First-principles data

Q: What does PBEsol give for Cl diffusion along the Σ13 (510)[001] symmetric tilt grain boundary in fcc Cu (remark: the same calculation in r2SCAN missed its lab check)?
A: The E_seg relative to the most stable bulk Cu site (negative = bound) is -1.44 eV.